Relaxed structures from a DFT study of a recoiling In atom in InGaAs2; CuAu-ordered zinc blende structure, bonded to 4 As, 144-atom cell at 0 K, 14° from pointing at a bonded neighbour, on a line that passes 0.6 Å from the As atom 2.5 Å ahead

They can include metastable forms, forms that only their symmetry keeps from distorting, and reference structures, such as a clean host or a free molecule. Many lattices were held, and may come from another functional. Learned potentials proposed many of the starting structures, and made any amorphous part.

A supercell after a recoil (72 As, 36 Ga and 36 In atoms), relaxed in r2SCAN:
144
Lattice="12.4592 0 11.8422 0 12.4592 11.8422 -12.4592 0 11.8422" pbc="T T T"
In 0.006 4.102 5.992
As -0.015 1.988 7.527
As -4.219 1.995 7.64
As 4.156 1.996 7.554
As 0.013 6.18 7.596
Ga -2.081 2.022 8.916
Ga 2.049 1.993 8.887
Ga 6.239 2.003 8.916
Ga -2.05 6.158 8.979
Ga 2.09 6.183 8.953
Ga -6.296 1.938 9.072
As 2.013 4.06 10.234
As -6.233 4.08 10.333
As -2.061 4.081 10.317
As 6.249 4.068 10.291
As -2.08 8.258 10.305
As 2.039 8.297 10.314
In 4.097 3.904 11.759
In 4.138 8.052 11.831
In -8.311 4.01 11.919
In -4.142 4.103 11.911
In 0.001 4.093 11.924
In 8.352 4.069 11.865
In -4.149 8.252 11.911
In -0.033 8.268 11.928
In -0.007 12.43 11.864
As 4.009 5.941 13.353
As -8.315 1.893 13.478
As -4.149 2.039 13.51
As -0.007 2.039 13.544
As 4.16 1.973 13.511
As 8.316 2.034 13.509
As -4.155 6.182 13.51
As -0.023 6.181 13.511
As -0.026 10.363 13.482
Ga 6.193 6.24 14.543
Ga 2.204 10.465 14.589
As 5.288 8.543 14.673
Ga -6.253 2.126 14.838
Ga -2.087 2.044 14.894
Ga 2.086 2.026 14.88
Ga 10.399 2.022 14.87
Ga -10.342 2.051 14.88
Ga 6.239 2.106 14.872
Ga -6.23 6.221 14.873
Ga -2.091 6.188 14.884
Ga 2.054 6.174 14.864
Ga -2.082 10.338 14.871
As 2.154 8.355 16.093
As 6.242 0.003 16.23
As -6.208 0.081 16.185
As -10.377 4.119 16.246
As 2.075 4.105 16.244
As -6.237 4.162 16.238
As 6.22 4.257 16.166
As -6.214 8.294 16.239
As -2.078 8.268 16.242
As -2.088 12.404 16.234
As 2.111 12.395 16.182
As -2.073 4.116 16.259
As 10.368 4.079 16.265
As 6.254 9.076 16.915
In 0.068 8.278 17.747
In -8.304 4.105 17.846
In -4.162 4.105 17.835
In 4.176 4.114 17.812
In 8.252 4.065 17.832
In 0.016 12.358 17.782
In 4.173 12.355 17.801
In 0.011 4.095 17.857
In 8.448 8.137 17.88
In -8.279 8.277 17.852
In -4.151 8.271 17.854
In -4.158 12.409 17.85
In 3.983 8.323 17.985
As -4.143 2.01 19.403
As 4.167 2.037 19.441
As -8.289 6.191 19.446
As -4.147 6.186 19.441
As 0.025 6.212 19.395
As 4.147 6.165 19.444
As 0.001 10.316 19.417
As 8.323 10.297 19.435
As 0.037 2.016 19.451
As 8.332 6.1 19.479
As -8.3 10.344 19.457
As -4.183 10.342 19.464
As 4.066 10.401 19.549
Ga -2.065 2.029 20.765
Ga 2.111 2.01 20.833
Ga -6.22 6.17 20.814
Ga -2.049 6.203 20.773
Ga 2.07 6.178 20.803
Ga 6.229 6.164 20.807
Ga -2.078 10.339 20.775
Ga 6.227 10.32 20.792
Ga -10.391 10.393 20.806
Ga 10.384 10.353 20.805
Ga -6.249 10.387 20.866
Ga 2.009 10.387 20.875
As -2.039 4.107 22.116
As -2.056 8.269 22.145
As -2.08 12.422 22.132
As 6.23 12.402 22.148
As 10.365 12.434 22.147
As 2.078 4.103 22.165
As 6.233 8.242 22.158
As -6.191 8.278 22.195
As 2.075 8.257 22.167
As -10.308 12.403 22.232
As 2.033 12.456 22.205
As -6.439 12.323 22.391
In 4.155 12.361 23.747
In -4.175 12.453 23.702
In 0.006 4.086 23.762
In 0.008 8.244 23.765
In 4.157 8.204 23.754
In -4.1 8.268 23.787
In -0.042 12.436 23.786
In 8.299 12.418 23.754
In -8.564 11.864 24.24
As -4.064 6.143 25.294
As 4.162 6.122 25.346
As 0.125 10.334 25.345
As 4.208 10.292 25.345
As 8.318 10.336 25.339
As -3.83 10.394 25.296
As 0.018 2.016 25.362
As 0.023 6.165 25.358
Ga -2.035 6.14 26.729
Ga 2.102 6.184 26.72
Ga 2.165 10.34 26.722
Ga -1.878 10.361 26.747
Ga 6.264 10.372 26.717
Ga -5.75 10.507 26.737
As -2.012 8.238 28.058
As 2.116 8.262 28.084
As -2.042 12.423 28.102
As 2.108 12.412 28.088
In 0.043 8.253 29.684
In -4.15 12.371 29.666
In 0.034 12.414 29.69
In 4.179 12.416 29.692
As 0.001 10.334 31.277
